DFT results

Calculations on BAl2N3 [Cc] (+2% equibiaxial strain in (100), other strain components zero) with PET-MAD-S 1.6 (machine-learned potential) yield a strain energy per atom of 12.53 meV per atom and an average in-plane stress (σxx + σyy)/2 (tensile > 0) of 10.97 GPa.

With LDA, we obtain for Ag2ZnF4 [I-4] a calculated lowest direct bandgap of 0.871 eV.

With TPSSh, we obtain for KH2N [P2_1/m] a calculated electronic band gap of 3.5 eV.

With SevenNet-0 (machine-learned potential), we obtain for CaZnO2 [I41/amd] a volume of 12 A^3/atom.

Calculations on CsBaSb [P4/nmm] with optB88-vdW yield an electron effective mass of 0.24 m0.

With GFN1-xTB (tight binding), we obtain for Pt2TiS2Se4 [P3m1] (at a pressure of 1 GPa) (remark: doubtful: it relaxed to a cell whose proportions differ from the given one's by over 8%; without LO-TO splitting) a highest optical phonon frequency at Γ of 273 cm⁻¹.

Calculations on HfZnF6 [R-3] (constrained to the ZnTiF6 lattice) with r2SCAN yield an average nearest-neighbor distance ⟨dNN⟩ of 1.998 angstrom and an average distance from the Hf site to its 6 nearest neighbors of 1.997 angstrom.

Calculations on SnCaAu2S3Te [Cm] with WC yield a volume of 26 A^3/atom.

With HSE06+D3(BJ), we obtain for GaNaSTe [P-3m1] a formation energy of -0.3 eV atom⁻¹.

Calculations on iron diboride [Pnma] (at a pressure of 5 GPa) with r2SCAN (remark: without LO-TO splitting) yield a highest optical phonon frequency at Γ of 963 cm⁻¹.

Calculations on Fr2AgBiBr6 [Fm-3m] with PBEsol yield a hole effective mass mh* harmonically averaged over directions of 0.351 m0, a polycrystalline shear modulus in the Voigt-Reuss-Hill approximation of 9.83 GPa, an E_VRH of 26.29 GPa, an elastic stiffness coefficient c11 of 45.14 GPa, an elastic stiffness coefficient c12 of 17.76 GPa and an elastic stiffness coefficient c44 of 7.86 GPa.

With HSE06, we obtain for TlPdMg4 [I422] a lowest zone-center optical phonon frequency (negative if imaginary) of 68.67 cm⁻¹.

Calculations on Al2TaC3 [P-3m1] (+1% biaxial strain in the (10-10) plane) with HSE06 (remark: without LO-TO splitting) yield a highest optical phonon frequency at Γ of 699 cm⁻¹.

Calculations on GeSi7 [P-4m2] ((001) in-plane biaxial strain of +1.5%) with LDA yield a volume of 20 A^3/atom.

Calculations on Ta3Nb2 [C2/m] (constrained to the Nb2Mo3 lattice) with BLYP yield a mean density of states in a window of roughly ±0.2 eV centred on EF of 1.394 states/eV per atom.

Calculations on Ga3PAsSb [P3m1] with PBEsol yield a volume of 24 A^3/atom.